1. free-standing HfO$_2$ slab (parent phase: tetragonal P42/nmc, orientation: (112), cation layers: 12), indices based on a 3.6 × 3.6 × 5.2 Å unit cell, bare surfaces, symmetry preserved: r2SCAN+rVV10 (remark: not checked against measurements; keeps its phase only while its symmetry is held) mean d(M–O_3c) at the surface 2.16 Å, average Bader charge on surface O atoms bonded to 3 cations -1.31 e
2. free-standing (111) slab of polar orthorhombic (Pca21) ZrO$_2$ with 2 cation layers, polar axis ∥ c, double-sided H$_2$O adsorption at 4 per 46 Å² per face: r2SCAN+rVV10 (remark: not checked against measurements) ⟨M–O⟩ bond length of 3-coordinated O at the positive polar (P⁺) termination 2.12 Å, average q$_{Bader}$ of O bound to 3 cations (P+ face) -1.32 e, ⟨M–O⟩ bond length of 4-coordinated O at the positive polar (P⁺) termination 2.20 Å, average q$_{Bader}$ of O bound to 4 cations (P+ face) -1.36 e, average cation–OH bond length for 1-fold coordinated OH on the positive polar surface 2.13 Å, mean Bader charge on OH bonded to 1 cation at the positive polar face -0.71 e